Compound & Symmetry & System & Functional & Remark & Result & observed \\
\hline
Cl2Co2O4Sr3 & - & slab model of the (101) surface, about 8 Å thick & GAM & - & calculated band-gap energy 0.00 eV & - \\
Hg3PbSe4 & I-42m & - & DFT-PBEsol & - & elastic tensor component C33 52.65 GPa; elastic tensor component C44 2.93 GPa; max. Γ phonon freq. (computed cell) 163.1 cm^-1; Voigt-Reuss-Hill Poisson ratio ν_VRH 0.451; polycrystalline longitudinal sound velocity 2.639 km s⁻¹; isotropic aggregate VS 0.788 km s⁻¹ & - \\
LiNO3 & C2/c & F substituting for O, 1 in 18 & DFT (LDA) & doubtful: it includes the strain energy of another functional's geometry & substitution energy E_sub 0.34 eV & - \\
NNi2Si2Sr (100) surface & I4/mmm & 5.7 Å film & DFT-r2SCAN & - & mean NN distance 2.033 angstrom; vertical distance between the film's topmost and bottommost nuclei 4.001 angstrom; minimum interatomic distance 1.686 angstrom & - \\
V3Al & P4/mmm & (110) surface, 4.3 Å film & DFT-PBEsol & - & calculated band-gap energy 0.00 eV & bulk V3Al (phase not stated): band gap = 0 eV (a metal, no gap) \\
CdCo2La4Zn2 & P2/m & - & MACE-MPA-0 (machine-learned potential) & - & K0 45 GPa & - \\
CGe5Sn2 & P1 & - & DFT-PBEsol & - & calculated band-gap energy 0.00 eV & - \\
Y2Ni2Al & Immm & - & DFT-PBEsol & - & density of states within about 0.4 eV of the Fermi energy 0.796 states/eV per atom & - \\
CuGaMn & P63/mmc & substitutional iron impurity at the copper site (FeCu), 1 in 12 & DFT-PBEsol & - & unit-cell edge length a 4.082 angstrom; unit-cell edge length c 5.236 angstrom; avg. dopant–NN distance (11 neighbors) 2.554 angstrom; ΔV_atom/V_atom -0.582 % & - \\
TiAlN & I-4m2 & (100) surface, 4.2 Å film & DFT-r2SCAN & - & work function Φ 3.30 eV & - \\
In3SbSe2 & I4/mmm & neutral antimony-site vacancy (VSb), 30-atom cell, from the pure elements & r2SCAN+SOC & - & formation enthalpy 1.04 eV & - \\
TiNi2CuAl2 & Amm2 & (010) surface, 8.5 Å film & HISS & - & work function Φ 4.58 eV & - \\
La2Rh3ZnP4 & P-4m2 & Mg substituting for Zn, 1 in 4 & DFT-HSE06 & - & density of states within about 0.4 eV of the Fermi energy 0.271 states/eV per atom & - \\
Al2Ga3P5 (100) surface & C2 & 4.3 Å film & DFT-PBEsol & - & VBM depth below vacuum 5.04 eV & - \\
Au6MgPd (100) surface & I4/mmm & 10.0 Å film & DFT-PBEsol & - & work function Φ 4.88 eV & - \\
NbPdSi & Pnma & - & DFT-HSE06 & doubtful: it includes the strain energy of another functional's geometry & heat of formation -0.82 eV per atom & - \\